{"compound": "Pca2_1 Hf0.5Zr0.5O2 (110) slab in vacuum (8 cation layers)", "system": "polarization along the c axis, alternating Hf/Zr layers, coverage of 3 H2O per 37 Å² on each surface", "method": "r2SCAN+rVV10", "remark": "this method missed its lab check", "E_surf (mean of both faces, relative to the crystal and free H2O at 0 K) [J m-2]": -0.3, "adsorption energy per H2O relative to the bare film (negative if favorable) [eV]": -1.747}
{"compound": "M-phase (P21/c) HfO2 (011) film with 8 layers of metal ions and vacuum on both sides", "system": "1 O replaced by 2 F apiece on each surface per 37 Å² cell", "method": "r2SCAN+rVV10", "remark": "not checked against measurements", "E_surf (mean of both faces, relative to the crystal and free HF and H2O at 0 K) [J m-2]": 0.5, "relative energy (references: monoclinic P21/c bulk, free HF and free H2O, 0 K) [meV per cation]": 143.4, "ΔE per O → 2 F exchange vs. the bare slab (HF in, H2O out, negative if favorable) [eV]": -3.468, "abs(E_vac(top face) − E_vac(bottom face)) [eV]": 0.00, "ΔIP vs. bare film (bulk VBM reference, mean of both surfaces) [eV]": 1.95}
{"compound": "M-phase (P21/c) ZrO2 (100) film with 6 layers of metal ions and vacuum on both sides", "system": "28 Å² surface cell, 2 NH3 added to each of the top and bottom faces", "method": "r2SCAN+rVV10", "remark": "not checked against measurements", "E_surf (mean of both faces, relative to the crystal and free NH3 at 0 K) [J m-2]": 0.5, "ΔE vs. bulk m-phase (P21/c) and free NH3 at 0 K [meV per cation]": 132.4, "adsorption energy per NH3 relative to the bare film (negative if favorable) [eV]": -1.289}